DFT results

Compound & Functional & Memory window [V] & Log10 of the retention time in s & Log10 of the erase time in s \\
\hline
threefold vacancy beside Sn and Sr in HfO2, 5 nm on 2.6 nm of SiO2 & HSE06 defect levels and relaxation energies in a Poisson and trap-rate device model & 4.37 & 6.50 & -0.699 \\